Simulation summary

Ga₅FeHf (P4/mmm, no. 123), -1.2% uniaxial strain along [100] by PET-OMAD-S (machine-learned potential) => volume 15.5 Å³ per atom
ZrHf₂S₂TeSe₃ (Cm, no. 8) by rVV10 => enthalpy of formation -1.33 eV per atom
InRbPH (P6₃mc, no. 186) by PBEsol (remark: without LO-TO splitting) => ω_max(Γ) 1500 cm^-1
Pt₆MoMg (P4/mmm, no. 123) by PET-OMAD-S (machine-learned potential) (remark: without LO-TO splitting) => ω_max(Γ) 280 cm^-1
InMgCa (P4/nmm, no. 129), at 1 GPa by PET-OMat-S (machine-learned potential) => volume 27.4 Å³ per atom
MoTi₂Cd (P4/mmm, no. 123), on the lattice of MgTi2Mo by PBEsol => average DOS within approximately ±0.2 eV of the Fermi level 0.971 states/eV per atom, average electron speed at the Fermi level 2.965 10⁵ m/s, orientationally averaged unscreened plasma frequency 4.011 eV, Drude ħω_p (ab-plane component) 3.972 eV, product of resistivity and electron mean free path, averaged over directions 10.57 10⁻¹⁶ Ω m², ρλ perpendicular to the c-axis 10.44 10⁻¹⁶ Ω m²
Cd₂OSe (P3m1, no. 156), at 1 GPa by r2SCAN => a-axis length 3.903 Å, lattice constant c 6.546 Å, ρ_calc 6.149 g/cc, mean nearest-neighbor separation 2.303 Å, mean distance d_avg of the 4 nearest atoms from the Se site 2.585 Å
Pt₄ZrHfMg₂ (P4/mmm, no. 123) by LDA => enthalpy of formation -0.99 eV per atom